DFT results

According to DFT (PBEsol), Pd2PtTe3Se3 (space group P3m1) (remark: without LO-TO splitting) has a highest optical phonon frequency at Γ of 204 cm-1.

According to PBEsol+DMFT, La5FeAg2 intermetallic (space group Pbam) has a calculated bandgap energy of 0.00 eV.

At the PET-OMAD-S (machine-learned potential) level, Sn2GeSe4 (space group C2/m) shows an elastic Debye temperature θ_D of 208.5 K.

At the SevenNet-l3i5+D3(BJ) (machine-learned potential) level, Cu2CdSiTe3S (space group Pc) shows a mean atomic volume of 25.0 A^3/atom.

According to DFT (PBEsol), the (001) surface plane of Ni5Cu4 intermetallic (space group I4/mmm) (5.2-Å-thick slab) has a γ_surf of 2.34 J/m².

According to HISS, K2PuCl6 (space group C2/m) has a net spin moment of 0.44 Bohr magnetons per atom.

According to DFT (r2SCAN), a (110)-oriented Hf5CN4 surface (space group I4/mmm) (9.0-Å-thick slab) has a mean nearest-neighbor separation of 2.169 angstrom, a geometric slab thickness excluding atomic radii of 7.080 angstrom and a shortest interatomic distance of 2.053 angstrom.

According to PET-OMat-S (machine-learned potential), Pd2Cu4Ag intermetallic (space group Cm) has a ΔE_f of -0.06 eV/atom.

According to optPBE-vdW, the (100) surface plane of strontium lanthanum nickel oxide SrLaNiO4 (space group I4mm) (9.5-Å-thick slab) (remark: doubtful) has a spin polarisation near the Fermi level of -29.24 %.

At the r2SCAN+SOC level, the (100) surface plane of barium iridium rhodium boride BaIrRhB2 (space group I-4m2) (3.9-Å-thick slab) shows a γ_surf of 1.52 J/m².

At the DFT (PBEsol) level, S replacing Cl in Sb4O5Cl2 (space group P2_1/c) (1 out of 8) shows a ΔE_sub of 2.31 eV.

At the r2SCAN+D3(BJ) level, a two-dimensional structure of ruthenium iodide RuI3 (space group P-31m) (1-layer) shows a cleavage energy E_cl of 0.22 J/m².